Calculated properties

amorphous SiO2 with 4.1 OH per nm², band of the rock of CH3 bonded to C (mixed with the N-C stretch of CH2 bonded to C and N; C-C stretch of CH3 bonded to C; the lower in wavenumber of 2 such; one mode per cell) at the reacting site before the step O-H* + (O)2Hf(NEtMe)2* → (O)3Hf(NEtMe)* + HNEtMe (earlier: Hf(NEtMe)4 binds at O-H and loses NEtMe as HNEtMe, then the grafted group loses NEtMe as HNEtMe to another O-H), 1.5 nm² cell by r2SCAN+rVV10 (remark: such values missed their lab check in r2SCAN+rVV10; one small patch, and a learned potential made the glass) => harmonic wavenumber 885 cm-1, harmonic wavenumber with D in place of H 719 cm-1